Compound	Symmetry	Case	Functional	Remark	Result
ruthenium	P6<sub>3</sub>/mmc, No. 194	slip by 1/3[-1-123] on (11-22)	LDA on r²SCAN geometries	not checked against measurements	unstable stacking fault energy γ<sub>usf</sub> with in-plane relaxation also allowed 2433 mJ/m²
Al(CH3CH(CH2)CH3)2(Me-amd) adsorbed on Al-terminated θ-CuAl2(001)	-	Me-amd: N,N'-dimethylacetamidinate	detailed balance with unit sticking on r²SCAN+rVV10//rev-vdW-DF2	the same calculation in rev-vdW-DF2 missed its lab check on binding energies	log10(k<sub>des</sub>/s⁻¹) at 200 °C 0.1; log10(k<sub>des</sub>/s⁻¹) at 300 °C 3.9; log10(k<sub>des</sub>/s⁻¹) at 400 °C 6.6
Al(CH<sub>3</sub>CH(CH<sub>2</sub>)CH<sub>3</sub>)2(acac)* on Al–Co-terminated CoAl(110)	-	acac: acetylacetonate	RPBE//rev-vdW-DF2	the same calculation in rev-vdW-DF2 missed its lab check	surface binding energy of the adsorbate, E<sub>b</sub> (negative if bound) 0.73 eV; energy of formation from Al(s), CH<sub>4</sub>(g), H<sub>2</sub>O(g) and H<sub>2</sub>(g) 11.65 eV
Y<sub>2</sub>Au<sub>2</sub>In	P4/mbm, No. 127	-	r2SCAN	-	unit-cell parameter a 7.904 Å; length of lattice vector c 3.746 Å
a 3-layer stack of MoSi2N4 in AbBcBbA BaAcAaB AbBcBbA stacking	-	sites lettered from the bottom, anions in capitals	LDA	not checked against measurements	ΔV (electrostatic potential averaged over atomic sites, layer 2 − layer 1, counted from the bottom) 6.0 mV; ΔV (electrostatic potential averaged over atomic sites, layer 3 − layer 2, counted from the bottom) -6.0 mV
the aqueous cleavage of the Sn-O bond of Sn(OH)3-OSn(OH)3 (a cluster model of SnO2) by HF2⁻	-	no further explicit waters, etchant at 1 mol/L, a path on which the metal first binds the new group	LC-ωPBE-D3(BJ)/SMD//B3LYP-D4	this method missed its lab check; includes the metal's uptake of water; the metal may hold too few waters; with so few waters the separated reactants lie too high, so the etchant seems too reactive; forms with a further bridge, which can be much lower, were left out	complexation free energy at 25 °C (reactant complex minus separated reactants) -8.5 kJ mol⁻¹; free energy of TS1 (Sn–F formation with H transfer) relative to the isolated reactants at 25 °C -1.7 kJ mol⁻¹; ΔG of the intermediate vs. separated reactants (bond intact, new ligand other than H2O on the metal, 25 °C) -54.5 kJ mol⁻¹; Gibbs free energy of TS2 (Sn–O bond cleavage with H transfer) relative to the separated reactants at 25 °C 21.9 kJ mol⁻¹; Gibbs free energy of the product complex relative to the separated reactants at 25 °C -66.6 kJ mol⁻¹
melt-quenched amorphous InGaZnO<sub>4</sub> (quench rate 3 K/ps)	-	In atom (bonded to 4 O and 1 H; to 6 O without the defect; 2.03 Å from the defect) at an O vacancy holding one H (charge -1; as H on metal; the missing O was bonded to 2 In and 1 Zn; nearest metals Zn at 1.4 Å, Ga at 1.5 Å, In at 2.4 Å, Zn at 2.9 Å and Zn at 3.5 Å)	HSE06 on r²SCAN geometries	such values missed their lab check, which had only other elements; a learned potential made the glass; metals trap two of the electrons, and in HSE06 such forms are almost never as stable as charge +1	¹¹⁵In quadrupolar coupling constant C_Q -161 MHz
gas-phase dissociative ionization e⁻ + CuCl(thf) → Cu(thf) + Cl⁺ + 2 e⁻	-	thf: tetrahydrofuran	PBE0-D3(BJ)//ωB97X-D3(BJ)	not checked against measurements	thermodynamic energy threshold E<sub>thr</sub> at 0 K 17.73 eV
4H-silicon carbide	P6<sub>3</sub>mc, No. 186	B<sub>Si</sub>, 4H polytype, charge state -1, C_3v symmetry	r2SCAN	-	mean B–C distance (defect B to 4 C neighbours) 1.772 Å; total spin magnetic moment 0 μ_B
Si3≡Si• dangling bond near the HfO<sub>2</sub>/Si(001) interface	-	0.6 Å into the Si from interface 1, the upper (001) face of Si against HfO2, total charge +1, reaction: among the atoms of Si-H + H on an anion, a step that breaks Si-H and O-H and forms Si-H and O-H	HISS	one path at one site in one model; the end differs between HSE06 and r2SCAN; the same calculation in HSE06 missed its lab check	relative energy of the final state (zero = isolated neutral dangling bond + H<sub>2</sub> gas + hole at E<sub>V</sub> of Si) -1.69 eV
α-quartz SiO<sub>2</sub>(0001) with 9.7 OH per nm², all in geminal Si(OH)2 pairs	-	etch step (*O)SiF3 + HCl(g) → *OH + SiClF3(g) (HCl breaking the last Si-O back bond; once the site has reacted with 1 HF), lateral cell area of 1.44 nm²	rev-vdW-DF2//r²SCAN+rVV10	not checked against measurements	pre-reaction adsorption energy, negative for a bound state -0.26 eV; reaction energy ΔE = E(separated products) − E(separated reactants) 0.14 eV; reaction energy with products still adsorbed, relative to the separated reactants -0.21 eV; product desorption energy 0.34 eV
m-hafnium oxide	-	H<sub>i</sub>-N<sub>O</sub> associate, charge-state-specific ground-state geometry	HSE06	not checked against measurements	relaxation volume in charge state 0 1.4 Å³; rate of change of formation energy with (001) in-plane biaxial tensile strain at charge 0 -88 meV/%; dE_f/dε (uniaxial stress ∥ [100], tensile ε > 0, q = 0) -10 meV/%
AlCl₃/hydroxylated β-Ga₂O₃(010) with terminal and bridging OH coverages of 5.8 and 5.8 nm⁻² respectively	-	coverage 0.73 per nm², intact	r²SCAN+rVV10	not checked against measurements; counts from the monomer, though the vapour can be largely dimers; at best metastable, as a reacted form is lower in r2SCAN+rVV10	adsorption energy, negative when adsorption is favourable -2.66 eV
ZnO	P63mc	basal 90° Shockley partial, Burgers vector 1/3⟨1-100⟩, line along ⟨11-20⟩, glide plane (0001), lowest core structure found, dipole array with cores 15 Å apart	dielectric-dependent r²SCAN hybrid on r²SCAN geometries	not checked against measurements; the cell has little or no gap, so it may not be converged; a split core, whose energy depends on the cell; an electronic state is unsure	average line energy of the O- and Zn-terminated dislocation cores, sum of core, elastic strain and fault terms 0.834 eV/Å
amorphous indium gallium zinc oxide with an atomic ratio of In:Ga:Zn = 5:1:6	-	O atom (bonded to 2 In and 2 Zn at 1.98 to 2.18 Å), non-defective cell, melt-quench realization 3	LAK on r²SCAN geometries	such values missed their lab check; a learned potential made the glass	¹⁷O quadrupole coupling constant (C_Q) 3.85 MHz
gaseous P(vinyl)	-	name: vinylphosphorus	ωB97M-V//ωB97X-D3(BJ)	-	singlet–triplet electronic energy gap (E<sub>T</sub> − E<sub>S</sub>) 0.42 eV